Computed values

At the DFT (PBEsol) level, Al self-diffusion along the Σ5 (001) twist grain boundary in fcc Al (remark: the same calculation in r2SCAN missed its lab check) shows an aluminum vacancy formation energy of 0.50 eV and an Al self-interstitial atom formation energy of 0.98 eV.
At the DFT (PBEsol) level, Al self-diffusion along the coincidence interface of Al(111) with N-terminated TiN(111) (13:12 lattice match, 16.1° rotation, strains of -1.7% and -1.7% in TiN) (remark: the same calculation in r2SCAN missed its lab check; an idealized interface; may depend on the cell's width; the interface's composition is only metastable; the clean interface may be only metastable) shows an aluminum vacancy formation energy of -0.53 eV.